DFT results

| compound | space group | functional | [110] hole mass [m₀] | hole effective mass at 4° from [1−10] [m₀] |
|---|---|---|---|---|
| triclinic KAsO3 | P-1 | r2SCAN meta-GGA | 6.9 | 44 |